Simulation summary

DFT (r2SCAN) run on Sc6Co2Bi in Immm, No. 71 finished: states at the Fermi level per eV per atom of its element (Sc 3d) = 0.62, states at the Fermi level per eV per atom of its element (Co 3d) = 0.39, states at the Fermi level per eV per atom of its element (Bi 6s) = 0.012, states at the Fermi level per eV per atom of its element (Bi 6p) = 0.065
DFT (r2SCAN) run on SmPtGe2 in Immm, No. 71 finished: states at the Fermi level per eV per atom of its element (Sm 5d) = 0.41, states at the Fermi level per eV per atom of its element (Pt 5d) = 0.16, states at the Fermi level per eV per atom of its element (Ge 4s) = 0.030, states at the Fermi level per eV per atom of its element (Ge 4p) = 0.20
DFT (r2SCAN) run on Tb5Tl3 in P63/mcm, No. 193 finished: states at the Fermi level per eV per atom of its element (Tb 5d) = 1.09, states at the Fermi level per eV per atom of its element (Tl 6s) = 0.020, states at the Fermi level per eV per atom of its element (Tl 6p) = 1.02
DFT (r2SCAN) run on L12 YTl3 finished: states at the Fermi level per eV per atom of its element (Y 4d) = 0.72, states at the Fermi level per eV per atom of its element (Tl 6s) = 0.074, states at the Fermi level per eV per atom of its element (Tl 6p) = 0.31